Computed values

r²SCAN gives SrCu2SiAs in I4mm a density of states within about 0.2 eV of the Fermi level of 0.227 states/eV per atom, a Drude plasma energy (mean over directions) of 4.511 eV, a Drude plasma energy (in the basal plane) of 4.763 eV, a Drude plasma energy (along c) of 3.959 eV, a resistivity times mean free path, ρλ (mean over directions) of 18.98 10⁻¹⁶ Ω m² and a resistivity times mean free path, ρλ (in the basal plane) of 17.62 10⁻¹⁶ Ω m². SCAN gives rutile-type IrO2 ([110] axis strained by +2%, remaining dimensions unchanged) a density of states within about 0.2 eV of the Fermi level of 0.489 states/eV per atom. HSEsol predicts that AlZr4InC2 in P-6m2 (on the lattice of MgZr4InC2) has a density of states within about 0.2 eV of the Fermi level of 0.223 states/eV per atom. HISS gives Mo3AlNi2 intermetallic in P3m1 a density of states within about 0.2 eV of the Fermi level of 0.484 states/eV per atom. AM05 predicts that LaAg2Al2 in I4/mmm (at 6 GPa) has a density of states within about 0.2 eV of the Fermi level of 0.623 states/eV per atom. optB86b-vdW gives SrRhGa intermetallic in P4/nmm a density of states within about 0.2 eV of the Fermi level of 0.308 states/eV per atom. HSE06 predicts that ZrPtZn in Cmcm has a density of states within about 0.2 eV of the Fermi level of 0.306 states/eV per atom, a shear modulus (Hill average) of 49.13 GPa, a Young's modulus (Hill average) of 133.7 GPa, a Poisson's ratio (Hill average) of 0.361, a longitudinal speed of sound in a polycrystal of 4.494 km/s and a transverse speed of sound in a polycrystal of 2.097 km/s. When unstrained MnCo2Si (L21, Fm-3m) is measured, the ordered moment is 3.6 μB (for Mn). LDA predicts that Heusler MnCo2Si in Fm-3m (-0.5% biaxial strain in the (001) plane) has a density of states within about 0.2 eV of the Fermi level of 0.359 states/eV per atom, a mean Fermi velocity of 4.456 10⁵ m/s, a spin polarisation near the Fermi level of 69.57 % and a largest spin moment on one atom of 2.811 μB. WC gives Hf2RhCu3 intermetallic in P4mm a density of states within about 0.2 eV of the Fermi level of 0.503 states/eV per atom. PBEsol predicts that In2B3P2Sb3 in Imm2 (remark: doubtful) has a density of states within about 0.2 eV of the Fermi level of 0.209 states/eV per atom. HSE06 gives HfTiVN3 (hafnium titanium vanadium nitride) in Imm2 (remark: doubtful: a missing or small moment may come from starting with too little spin, or none) a density of states within about 0.2 eV of the Fermi level of 0.396 states/eV per atom. r²SCAN predicts that MgPbSi2Sb4 in I-4 (same cell size and shape as MgCdSi2Sb4) has a density of states within about 0.2 eV of the Fermi level of 0.341 states/eV per atom. PBEsol gives TaTiNb4Si4 (tantalum titanium niobium silicide) in P4/m a density of states within about 0.2 eV of the Fermi level of 0.554 states/eV per atom. rVV10 predicts that AlB4N4P in R3m (+1.2% shear deformation between [11-20] and [1-100]) has a density of states within about 0.2 eV of the Fermi level of 0.021 states/eV per atom. LDA gives ZrTiTe4 (zirconium titanium telluride) in C2/m (at 1 GPa) a density of states within about 0.2 eV of the Fermi level of 0.408 states/eV per atom. LDA (VWN) predicts that TiRu2 intermetallic in Fd-3m has a density of states within about 0.2 eV of the Fermi level of 1.235 states/eV per atom. As measured, unstrained Ta (Im-3m) has a plasma energy of 6.2 eV. BEEF-vdW predicts that Ta in Im-3m (under uniaxial strain of +1% in the [001] direction) has a density of states within about 0.2 eV of the Fermi level of 1.388 states/eV per atom, a mean Fermi velocity of 5.708 10⁵ m/s, a Drude plasma energy (mean over directions) of 8.574 eV, a Drude plasma energy (in the basal plane) of 8.626 eV, a Drude plasma energy (along c) of 8.469 eV and a resistivity times mean free path, ρλ (mean over directions) of 4.359 10⁻¹⁶ Ω m². r²SCAN predicts that TiMo7 intermetallic in P4/mmm has a density of states within about 0.2 eV of the Fermi level of 0.476 states/eV per atom. PBEsol+U+SOC predicts that LaZnSn2 intermetallic in P4/nmm (same cell size and shape as YZnSn2) has a density of states within about 0.2 eV of the Fermi level of 0.386 states/eV per atom. PBEsol predicts that LaCuAl3 in I4mm has a density of states within about 0.2 eV of the Fermi level of 0.280 states/eV per atom, a Drude plasma energy (mean over directions) of 4.225 eV, a Drude plasma energy (in the basal plane) of 4.443 eV, a Drude plasma energy (along c) of 3.752 eV, a resistivity times mean free path, ρλ (mean over directions) of 20.21 10⁻¹⁶ Ω m² and a resistivity times mean free path, ρλ (in the basal plane) of 18.78 10⁻¹⁶ Ω m². LDA gives Sc2TeS in R3m a density of states within about 0.2 eV of the Fermi level of 0.206 states/eV per atom and a mean Fermi velocity of 3.040 10⁵ m/s. MS-PBEl gives W2TaVC2 (tungsten tantalum vanadium carbide) in Cm a density of states within about 0.2 eV of the Fermi level of 0.575 states/eV per atom. HSE12 gives Y3PdCu2 intermetallic in P4/mmm a density of states within about 0.2 eV of the Fermi level of 0.540 states/eV per atom. TM gives Hf3Ru3BP2 in P-62m a density of states within about 0.2 eV of the Fermi level of 0.409 states/eV per atom.